DFT results

Crystal & Case & Theory & Remark & Result \\
\hline
Ge(OSiH3)(SiH3)2-SiH3 dissolved in water & reactant state, dash marks the bond to be attacked & B3LYP-D4/C-PCM & - & Ge-Si distance (bond to the leaving group) 2.404 Å \\
the first intermediate in the aqueous oxidation of the Ge-Si bond of GeH2(SiH3)-SiH3 (a cluster model of SiGe) by H2O2 with F⁻ & 3 further explicit waters, etchant at 1 mol/L, its parts already together, multistep oxidation; at this point: with the bond whole & B3LYP-D4/C-PCM & - & Ge-Si distance (bond to the leaving group) 2.519 Å \\
first intermediate in the aqueous cleavage of the Ge-Si bond of Ge(SiH3)F2-SiH3 (a cluster model of SiGe) by F⁻ & 3 further explicit waters, etchant at 1 mol/L, associative path; at this point: adduct & B3LYP-D4/C-PCM & - & Ge-Si distance (bond to the leaving group) 2.398 Å \\
first transition state in the aqueous oxidation of the Ge-Si bond of Ge(SiH3)3-SiH3 (a cluster model of SiGe) by HO2⁻ & 3 further explicit waters, etchant at 1 mol/L, multistep oxidation; at this point: Si-O forms & B3LYP-D4/C-PCM & the vibrations don't confirm a saddle & Ge-Si distance (bond to the leaving group) 2.387 Å; magnitude of the imaginary frequency 27 cm-1 \\
first intermediate in the aqueous oxidation of the Ge-Si bond of Ge(SiH3)(OH)2-SiH3 (a cluster model of SiGe) by H2O2 with H3O⁺ & 3 further explicit waters, etchant at 1 mol/L, its parts already together, multistep oxidation; at this point: with the bond whole & B3LYP-D4/C-PCM & - & Ge-Si distance (bond to the leaving group) 2.449 Å \\
first intermediate in the aqueous oxidation of the Ge-Si bond of Ge(GeH3)(SiH3)(OH)-SiH3 (a cluster model of SiGe) by H2O2 & 3 further explicit waters, etchant at 1 mol/L, multistep oxidation; at this point: with the bond whole & B3LYP-D4/C-PCM & - & Ge-Si distance (bond to the leaving group) 2.962 Å \\
second intermediate in the aqueous oxidation of the Ge-Si bond of Ge(SiH3)(OH)2-SiH3 (a cluster model of SiGe) by HO2⁻ & 2 further explicit waters, etchant at 1 mol/L, multistep oxidation; at this point: with the bond whole & B3LYP-D4/C-PCM & - & Ge-Si distance (bond to the leaving group) 2.692 Å \\
transition state in the aqueous cleavage of the Ge-Si bond of Ge(SiH3)2(OH)-SiH3 (a cluster model of SiGe) by HF2⁻ & 3 further explicit waters, etchant at 1 mol/L, direct path with no adduct; at this point: Ge-F forms, Ge-Si breaks and 2 H transfers & B3LYP-D4/C-PCM & a structure keeps a stray imaginary mode & Ge-Si distance (bond to the leaving group) 3.551 Å; magnitude of the imaginary frequency 50 cm-1; Ge-F distance (forming bond) 1.858 Å; angle between the forming bond and the bond to the leaving group 171 degrees \\
first transition state in the aqueous oxidation of the Ge-Si bond of Ge(SiH3)2(OH)-SiH3 (a cluster model of SiGe) by peracetic acid & 3 further explicit waters, etchant at 1 mol/L, multistep oxidation; at this point: Si-O forms & B3LYP-D4/C-PCM & the vibrations don't confirm a saddle & Ge-Si distance (bond to the leaving group) 2.396 Å; magnitude of the imaginary frequency 30 cm-1 \\
first transition state in the aqueous oxidation of the Ge-Si bond of GeH2(OH)-SiH3 (a cluster model of SiGe) by peracetic acid & 3 further explicit waters, etchant at 1 mol/L, multistep oxidation; at this point: Si-O forms & B3LYP-D4/C-PCM & - & Ge-Si distance (bond to the leaving group) 2.392 Å; magnitude of the imaginary frequency 32 cm-1 \\
third transition state in the aqueous cleavage of the Ge-Si bond of GeH(GeH3)2-SiH3 (a cluster model of SiGe) by F⁻ & 3 further explicit waters, etchant at 1 mol/L, direct path with no adduct; at this point: H transfer & B3LYP-D4/C-PCM & - & Ge-Si distance (bond to the leaving group) 4.367 Å; magnitude of the imaginary frequency 1017 cm-1 \\
transition state in the aqueous cleavage of the Ge-Si bond of Ge(OSiH3)(SiH3)2-SiH3 (a cluster model of SiGe under its native oxide) by HF & 3 further explicit waters, etchant at 1 mol/L, direct path with no adduct; at this point: Ge-F forms, Ge-Si breaks and 3 H transfers & B3LYP-D4/C-PCM & - & Ge-Si distance (bond to the leaving group) 3.578 Å; magnitude of the imaginary frequency 275 cm-1; Ge-F distance (forming bond) 1.827 Å; angle between the forming bond and the bond to the leaving group 174 degrees \\
the first intermediate in the aqueous cleavage of the Ge-Si bond of GeHF2-SiH3 (a cluster model of SiGe) by OH⁻ & 3 further explicit waters, etchant at 1 mol/L, associative path; at this point: adduct & B3LYP-D4/C-PCM & - & Ge-Si distance (bond to the leaving group) 2.392 Å; Ge-O distance (new bond) 1.839 Å; angle between the new bond and the bond to the leaving group 117 degrees \\
second transition state in the aqueous oxidation of the Ge-Si bond of Ge(OH)3-SiH3 (a cluster model of SiGe) by HO2⁻ & 3 further explicit waters, etchant at 1 mol/L, multistep oxidation; at this point: Ge-Si breaks & B3LYP-D4/C-PCM & - & Ge-Si distance (bond to the leaving group) 2.636 Å; magnitude of the imaginary frequency 111 cm-1 \\
reaction intermediate for cleavage of the Ge–Si bond in Ge(OH)2F-SiH3 (SiGe cluster model) by HF in aqueous solution & 3 further explicit waters, etchant at 1 mol/L, associative path; at this point: adduct & B3LYP-D4/C-PCM & - & Ge-Si distance (bond to the leaving group) 2.389 Å \\
intermediate species in Ge–Si bond rupture via F⁻ attack on GeH2(SiH3)-SiH3 (a molecular model of SiGe) in aqueous medium & 3 further explicit waters, etchant at 1 mol/L, direct path with no adduct; at this point: with the bond broken and a new group on the center & B3LYP-D4/C-PCM & - & Ge-Si distance (bond to the leaving group) 4.472 Å \\
first transition state in the aqueous oxidation of the Ge-Si bond of Ge(SiH3)(OH)2-SiH3 (a cluster model of SiGe) by HO2⁻ & 4 further explicit waters, etchant at 1 mol/L, multistep oxidation; at this point: Si-O forms & B3LYP-D4/C-PCM & - & Ge-Si distance (bond to the leaving group) 2.383 Å; magnitude of the imaginary frequency 69 cm-1 \\
fifth transition state in the aqueous oxidation of the Ge-Si bond of Ge(OH)2F-SiH3 (a cluster model of SiGe) by HO2⁻ & 3 further explicit waters, etchant at 1 mol/L, multistep oxidation; at this point: Si-O breaks and H transfer & B3LYP-D4/C-PCM & - & Ge-Si distance (bond to the leaving group) 4.517 Å; magnitude of the imaginary frequency 579 cm-1 \\
first transition state in the aqueous oxidation of the Ge-Si bond of Ge(OSiH3)(SiH3)2-SiH3 (a cluster model of SiGe under its native oxide) by peracetic acid & 3 further explicit waters, etchant at 1 mol/L, multistep oxidation; at this point: Si-O forms and H transfer & B3LYP-D4/C-PCM & - & Ge-Si distance (bond to the leaving group) 2.407 Å; magnitude of the imaginary frequency 110 cm-1 \\
third intermediate in the aqueous oxidation of the Ge-Si bond of Ge(OH)3-SiH3 (a cluster model of SiGe) by H2O2 & 3 further explicit waters, etchant at 1 mol/L, multistep oxidation; at this point: with the bond broken and nothing in its place & B3LYP-D4/C-PCM & - & Ge-Si distance (bond to the leaving group) 4.946 Å \\
the second transition state in the aqueous cleavage of the Ge-Si bond of GeH2(SiH3)-SiH3 (a cluster model of SiGe) by HF with H3O⁺ & 3 further explicit waters, etchant at 1 mol/L, its parts already together, direct path with no adduct; at this point: H transfer & B3LYP-D4/C-PCM & - & Ge-Si distance (bond to the leaving group) 3.981 Å; magnitude of the imaginary frequency 202 cm-1 \\
INT2 structure on the aqueous-phase pathway for Ge–Si scission of GeF3-SiH3 (a molecular model of SiGe) by the HF2⁻ anion & 3 further explicit waters, etchant at 1 mol/L, associative path; at this point: adduct & B3LYP-D4/C-PCM & - & Ge-Si distance (bond to the leaving group) 2.401 Å \\
the transition state in the aqueous cleavage of the Ge-Si bond of GeH2(SiH3)-SiH3 (a cluster model of SiGe) by H3PO4 & 3 further explicit waters, etchant at 1 mol/L, direct path with no adduct; at this point: Ge-O forms, Ge-Si breaks and 3 H transfers & B3LYP-D4/C-PCM & - & Ge-Si distance (bond to the leaving group) 3.155 Å; magnitude of the imaginary frequency 548 cm-1; Ge-O distance (forming bond) 1.966 Å; angle between the forming bond and the bond to the leaving group 173 degrees \\
second intermediate in the aqueous cleavage of the Ge-Si bond of Ge(SiH3)(OH)2-SiH3 (a cluster model of SiGe) by water (helped by NH3) & 3 further explicit waters, etchant at 1 mol/L, associative path; at this point: with the bond broken and a new group on the center & B3LYP-D4/C-PCM & - & Ge-Si distance (bond to the leaving group) 4.179 Å \\